Simulation summary

crystal; space group; system; method; result
monoclinic WMoO₆; P2₁/m; superlattice with 2/2 periodicity; PET-OMAD-S (machine-learned potential); "polycrystalline shear modulus in the Voigt-Reuss-Hill approximation 81.00 GPa; isotropic Young's modulus in the Voigt–Reuss–Hill (VRH) scheme 204.2 GPa; ν_VRH 0.261; longitudinal wave velocity of the polycrystalline aggregate 6.686 km/s; vt (polycrystal) 3.805 km/s; Debye temperature from elastic constants 523.2 K"
orthorhombic PtNi₄GeSi₂; Pmm2; superlattice with 1/1 periodicity; PET-OMat-S (machine-learned potential); "polycrystalline shear modulus in the Voigt-Reuss-Hill approximation 44.62 GPa; isotropic Young's modulus in the Voigt–Reuss–Hill (VRH) scheme 122.7 GPa; ν_VRH 0.375; longitudinal wave velocity of the polycrystalline aggregate 4.881 km/s; vt (polycrystal) 2.185 km/s; Debye temperature from elastic constants 317.0 K"
trigonal Hf₂S₂TeSe; P3m1; superlattice with 1/1 periodicity; PBE+D3(BJ); "polycrystalline shear modulus in the Voigt-Reuss-Hill approximation 24.76 GPa; isotropic Young's modulus in the Voigt–Reuss–Hill (VRH) scheme 60.10 GPa; elastic constant C11 108.8 GPa; elastic constant C12 20.34 GPa; elastic constant C13 10.01 GPa; elastic constant C33 46.13 GPa"
cubic Co₄WTi; F-43m; -; MACE-MPA-0 (machine-learned potential); "polycrystalline shear modulus in the Voigt-Reuss-Hill approximation 80.85 GPa; isotropic Young's modulus in the Voigt–Reuss–Hill (VRH) scheme 214.8 GPa; elastic constant C11 299.8 GPa; elastic constant C12 162.9 GPa; elastic constant C44 90.37 GPa"
tetragonal RuNiSi₄; P4/nmm; superlattice with 2/2 periodicity; PET-OMat-S (machine-learned potential); "polycrystalline shear modulus in the Voigt-Reuss-Hill approximation 33.17 GPa; isotropic Young's modulus in the Voigt–Reuss–Hill (VRH) scheme 93.12 GPa"
cubic Zn₃LiNaTe₄; F-43m; superlattice with 2/2 periodicity; PET-OMAD-S (machine-learned potential); "polycrystalline shear modulus in the Voigt-Reuss-Hill approximation 10.93 GPa; isotropic Young's modulus in the Voigt–Reuss–Hill (VRH) scheme 29.56 GPa"
tetragonal NbTaSrLi₂O₇; P4/mmm; superlattice with 2/2 periodicity; SevenNet-0 (machine-learned potential); "polycrystalline shear modulus in the Voigt-Reuss-Hill approximation 65.50 GPa; isotropic Young's modulus in the Voigt–Reuss–Hill (VRH) scheme 161.2 GPa"
tetragonal ZnAgMn₆C₂; P4/mmm; -; PET-OMat-S (machine-learned potential); "polycrystalline shear modulus in the Voigt-Reuss-Hill approximation 66.14 GPa; isotropic Young's modulus in the Voigt–Reuss–Hill (VRH) scheme 164.5 GPa; elastic constant C11 207.4 GPa; elastic constant C12 46.85 GPa; elastic constant C13 58.21 GPa; elastic constant C33 222.4 GPa"
monoclinic Cd₄AsPCl₂; Pm; superlattice with 1/1 periodicity; PET-MAD-S 1.6 (machine-learned potential); "polycrystalline shear modulus in the Voigt-Reuss-Hill approximation 8.62 GPa; isotropic Young's modulus in the Voigt–Reuss–Hill (VRH) scheme 23.76 GPa"
monoclinic Ni₂Co₂RuFe; Pc; superlattice with 2/2 periodicity; MACE-MPA-0 (machine-learned potential); "polycrystalline shear modulus in the Voigt-Reuss-Hill approximation 91.97 GPa; isotropic Young's modulus in the Voigt–Reuss–Hill (VRH) scheme 237.2 GPa"
rhombohedral Mg₄S₂TeSe; R3m; superlattice with 1/1 periodicity; SevenNet-0 (machine-learned potential); "polycrystalline shear modulus in the Voigt-Reuss-Hill approximation 17.28 GPa; isotropic Young's modulus in the Voigt–Reuss–Hill (VRH) scheme 45.96 GPa; elastic constant C11 72.23 GPa; elastic constant C12 33.46 GPa; elastic constant C13 28.14 GPa; elastic constant C33 82.00 GPa"
orthorhombic Sb₂STeI₂; Pmn2₁; -; PET-MAD-S 1.6+D3(BJ) (machine-learned potential); "polycrystalline shear modulus in the Voigt-Reuss-Hill approximation 9.91 GPa; isotropic Young's modulus in the Voigt–Reuss–Hill (VRH) scheme 25.53 GPa; highest phonon frequency at q = 0 for the cell used in the calculation 320.4 1/cm; ν_VRH 0.287"